TiVO₄ (space group Cmmm, #65) (on the lattice of TiNbO4) was studied in DFT (PBEsol), where its mean NN distance equals 1.952 angstrom and its ⟨dNN⟩ (V site, 6-fold coordination) equals 1.971 angstrom.

HfMoS4 (space group P-6m2) (-1.5% biaxial strain in the (0001) plane, other dimensions held) was studied in PBE+D3(BJ), where its mean NN distance equals 2.461 angstrom, its smallest first-neighbour distance of sulfur equals 2.427 angstrom and its maximum first-shell S–neighbour separation r_max equals 2.494 angstrom.

Within DFT (PBEsol), ScBi₂GaO₆ (space group R-3, #148) (-3% biaxial strain in the (0001) plane, other dimensions held) is found to have a mean NN distance of 2.037 angstrom, a smallest first-neighbour distance of oxygen of 1.950 angstrom and a maximum first-shell O–neighbour separation r_max of 2.049 angstrom.

Within DFT (PBE), HfZr7N8 (space group I4/mmm) (+2% uniaxial strain along [100], other dimensions held) is found to have a mean NN distance of 2.286 angstrom, a smallest first-neighbour distance of zirconium of 2.288 angstrom and a maximum first-shell Zr–neighbour separation r_max of 2.339 angstrom.